DFT-HSE06 gives an oxygen vacancy in an Mo(110)/m-HfO2(010)/Mo(110) electrode stack (in the m-HfO2 dielectric, 6.6 Å from the terminating plane of the electrode at interface 2, first shell of 4 Hf, density per area 9.4×10¹³ cm⁻²) (remark: one site in one model; only metastable here) a stable charge state for E_F at the electrode Fermi level of 0.00 e, a number of electrons donated to the metal gate by the defect, Bader partitioning of 0.01 and a d_min(Hf–Hf) across the vacancy of 3.35 Å.